First-principles data

compound	space group	system	method	remark	result
cubic ceria	-	Pᵢ defect, each chemical potential set to the energy per atom of the pure element	r2SCAN with HSE06 band edges	a lower state may be missing; an unsure finite-size correction; not checked against measurements	formation energy for EF in the middle of the band gap -1.22 eV; preferred defect charge q with the electron chemical potential at mid-gap 5 e
In-Zn-O in the amorphous phase (In:Zn at. ratio 1:3)	-	Zn atom (bonded to 4 O and 1 H; to 5 O without the defect; 2.16 Å from the defect) at an O vacancy holding two H (charge +2; as one H on metal and a hydroxyl; the missing O was bonded to 1 In and 3 Zn; nearest metals In at 1.9 Å, Zn at 2.2 Å, Zn at 2.2 Å, Zn at 2.3 Å and In at 3.3 Å)	DFT (r2SCAN)	not checked against measurements; a learned potential made the glass; without the cell's charged background, about 0.2 eV higher per unit of positive charge; with the core hole its sign may differ	Zn 1s binding energy shift in the initial-state approximation, relative to the Zn mean in the pristine film 0.05 eV; initial-state Zn 1s core-level shift (CLS) from the same atom's binding energy in the pristine structure 0.41 eV
single chromium adatom at a close-packed step of Rh(100)	-	-	DFT-PBEsol	the same calculation in r2SCAN+rVV10 missed its lab check on metal adatoms; functionals disagree on its spin	adsorption energy at the step foot, relative to the free atom (negative = bound) -4.693 eV
Si3Ge (P-4m2) with O on 2.08% of the Si sites (7.5×10²⁰ cm⁻³)	-	ordered alloy, periodic array of neutral dopants, site beside 2 Si and 2 Ge, at the undoped r2SCAN lattice, site symmetry mm2, no spin-orbit coupling	TASK on r2SCAN geometries	not checked against measurements; the valence band edge is ill-defined	computed mean in-gap impurity-band position ⟨EIB⟩ − E_VBM 0.47 eV; computed E_min − E_VBM for the impurity band in the gap 0.26 eV; computed in-gap impurity band maximum above the valence band edge 0.79 eV; in-gap impurity band filling 0.0 %; O contribution to the impurity band in the band gap 1 %; total projected weight of the in-gap impurity states on O's neighbors 49 %
bixbyite indium oxide	#206	Va_{In}-Mo_{In} pair, on In bonded to 6 O at 2.19 Å on average and In bonded to 6 O at 2.19 Å on average, magnetization 1 μB per cell at charge +3 and 0 μB per cell at charge +2	DFT (r2SCAN)	one charge is never the lowest (negative U); a lower electronic state was found; such values missed their lab check	energy of the effective phonon mode at charge +3, 1D configuration coordinate for the +3/+2 transition 29 meV; Franck–Condon relaxation energy in charge state +2 after a vertical transition from charge state +3 1.18 eV; HR factor, q = +2, starting at the q = +3 geometry 37; energy of the effective phonon mode at charge +2, 1D configuration coordinate for the +3/+2 transition 28 meV
WS₂ monolayer on a polar single-layer α-In₂Se₃ substrate	-	√7×√7 on 2×2 cells, rotated by 19°, the polar layer strained to fit, the polar layer's dipole towards WS2, which lies on its fourfold side	rev-vdW-DF2	not checked against measurements; sensitive to the choice of valence shells	Eb 14.67 meV/Å²; interlayer separation measured between the facing planes of atoms 3.310 Å
gas-phase reaction of MoBr₄ with CH₄ giving the oxidative-addition product MoH(CH₃)Br₄	-	-	transition-state theory with Eckart tunneling on ωB97M-V//ωB97X-D3(BJ)	this method missed its lab check on rates; needs a change of spin, so may be far slower; may be far slower at low pressure	log10 of the per-collision reaction probability for the singlet pathway at 100 °C in the high-pressure limit -35.7; log10 of the per-collision reaction probability for the singlet pathway at 200 °C in the high-pressure limit -28.9; log10 of the per-collision reaction probability for the singlet pathway at 300 °C in the high-pressure limit -24.4; log10 of the per-collision reaction probability for the singlet pathway at 400 °C in the high-pressure limit -21.3
tetragonal titanium dioxide	#136	rutile structure, shear on the (110) plane in the [001] direction, remaining stresses relaxed to zero	DFT-PBEsol	past the first instability in r2SCAN	τ_true at shear strain γ = 24.5% 21.5 GPa; τ_true at shear strain γ = 26.2% 20.9 GPa; τ_true at shear strain γ = 28% 19.9 GPa